DFT results

crystal, functional, result
bcc Ta(111) on a monoclinic Ga₄GeO₈(20-1) substrate, r²SCAN+rVV10, d_min (film–substrate) 1.91 angstrom; interface dipole potential step ΔV -2.22 eV
bcc Ta(111) on a trigonal La₂O₂Se(0001) substrate, r²SCAN+rVV10, d_min (film–substrate) 2.02 angstrom; interface dipole potential step ΔV 1.65 eV
"Fm-3m Al(111) on Pnma BiCuS2(001), fit 2", r²SCAN+rVV10, d_min (film–substrate) 2.38 angstrom; interface dipole potential step ΔV -0.773 eV
"hexagonal Cd(10-10) on a hexagonal YCuO₂(10-10) substrate, lattice match 2", r²SCAN+rVV10, d_min (film–substrate) 2.33 angstrom; interface dipole potential step ΔV 0.639 eV
cubic LaTe(100) on a rhombohedral CdCN₂(01-12) substrate, r²SCAN+rVV10, d_min (film–substrate) 2.42 angstrom; interface dipole potential step ΔV -0.346 eV
hexagonal Mg(0001) on a rhombohedral LaAlO₃(0001) substrate, r²SCAN+rVV10, d_min (film–substrate) 1.99 angstrom; interface dipole potential step ΔV 1.61 eV
hexagonal YCu₅(10-10) on a cubic ZnS(110) substrate, r²SCAN+rVV10, d_min (film–substrate) 2.35 angstrom; interface dipole potential step ΔV -1.02 eV
bcc K(100) on an orthorhombic antiperovskite Ba₃GeO(010) substrate, r²SCAN+rVV10, d_min (film–substrate) 2.74 angstrom; interface dipole potential step ΔV 0.716 eV
"Fm-3m Al(110) on R-3m TlBiTe2(01-12), fit 3", r²SCAN+rVV10, d_min (film–substrate) 2.65 angstrom; interface dipole potential step ΔV -0.150 eV
Pnnm PtO2(110) on Pn-3m SiC2N4(110), r²SCAN+rVV10, d_min (film–substrate) 1.85 angstrom; interface dipole potential step ΔV 0.557 eV
monoclinic Y₂Si₂O₇(010) on an orthorhombic Au₂O₃(110) substrate, r²SCAN+rVV10, d_min (film–substrate) 1.97 angstrom
hexagonal Ti₂GaC(0001) on a hexagonal MoS₂(0001) substrate, r²SCAN+rVV10, d_min (film–substrate) 2.45 angstrom; interface dipole potential step ΔV -0.209 eV
trigonal TiSe₂(0001) on a tetragonal CuInS₂(101) substrate, r²SCAN+rVV10, d_min (film–substrate) 2.41 angstrom; interface dipole potential step ΔV 0.311 eV
pyrite-type CuS₂(100) on a rock-salt MgO(100) substrate, r²SCAN+rVV10, d_min (film–substrate) 2.79 angstrom; interface dipole potential step ΔV 0.220 eV
WC-type MoP(10-11) on a half-Heusler VFeSb(110) substrate, r²SCAN+rVV10, d_min (film–substrate) 2.20 angstrom; interface dipole potential step ΔV 0.182 eV
hexagonal Hf₂S(0001) on a rhombohedral CaPdF₆(01-12) substrate, r²SCAN+rVV10, d_min (film–substrate) 1.98 angstrom; interface dipole potential step ΔV -2.39 eV